First-principles data

Q: What does r²SCAN on r²SCAN+rVV10 geometries give for a free-standing (001) film of 6 cation layers cut from monoclinic (P21/c) ZrO2 (with 1 × (O replaced by NH) on each face per 27 Å² cell) (remark: not checked against measurements)?
A: The specific surface energy (mean of both faces, relative to the crystal and free NH3 and H2O at 0 K) is 2.27 J m⁻², the E − E_ref (ref.: bulk monoclinic P21/c with isolated NH3 and H2O at 0 K) is 634.6 meV per cation and the energy per O-to-NH exchange on the clean film by reaction with NH3 and loss of H2O (products minus reactants) is 1.161 eV.

Q: What does PBEsol on r²SCAN+rVV10 geometries give for a freestanding HfO2 membrane with (-111) faces and 5 cation layers, derived from the monoclinic P21/c polymorph (1×2 cell, bare) (remark: not checked against measurements)?
A: The specific surface energy (mean of both faces) is 1.18 J m⁻², the energy with respect to the bulk monoclinic (P21/c) phase is 320.3 meV per cation and the magnitude of the vacuum potential step across the slab is 0.00 eV.

Task: estimate the LDA on r²SCAN+rVV10 geometries result for a freestanding Hf0.5Zr0.5O2 membrane with (111) faces and 5 cation layers, derived from the monoclinic P21/c polymorph (Hf and Zr in alternate planes, with 1 HF taken up on each face per 49 Å² cell) (remark: not checked against measurements).
Answer: specific surface energy (mean of both faces, relative to the crystal and free HF at 0 K) 0.77 J m⁻², total energy referenced to the bulk monoclinic (P21/c) crystal and isolated HF molecules at T = 0 K 235.9 meV per cation and mean HF uptake energy per molecule, relative to the adsorbate-free film (negative if downhill) -2.468 eV